First-principles data

The band of the bend of SiH bonded to C and two Si (the lower in wavenumber of 2 such; one mode per cell) at the reacting site after the step SiH4(g) → SiH3* + H* (at the two atoms of one dimer (bare Si and bare C)) on (2×1) reconstruction of clean Si(001) (simulation cell of 2.4 nm²) was studied in rev-vdW-DF2 (remark: the product may have lower forms), where its harmonic frequency ω equals 586 cm^-1.
Within rev-vdW-DF2, the band of the bend of OH bonded to Si (mixed with the Si-O stretch of OH bonded to Si; motion of the slab's own bonds; 4 modes per cell) at the reacting site before the step O-H* + SiMe2(NMe2)2 → O-SiMe(NMe2)2* + CH4 on hydroxylated α-cristobalite SiO₂(101) (single silanols, 4.9 OH/nm²) (simulation cell of 1.6 nm²) (remark: such values missed their lab check in r2SCAN+rVV10) is found to have a harmonic vibrational frequency (intensity-weighted average) of 954 cm^-1.
Within r²SCAN+rVV10, a gain peak (mostly the scissor of NH2 bonded to Hf and Si) in the infrared difference spectrum (after less before, reacting groups only, field normal to the surface, 20 cm-1 line width) of the step N-HfCl3* + NH3 → N-HfCl2(NH2)* + HCl (earlier: HfCl4 binds at N-H and loses Cl as HCl) on β-Si3N4(0001) with 6.0 NH2 and 6.0 NH per nm² (1.5 nm² cell) (remark: such values missed their lab check in r2SCAN+rVV10; the product may have lower forms) is found to have a harmonic frequency ω of 1528 cm^-1.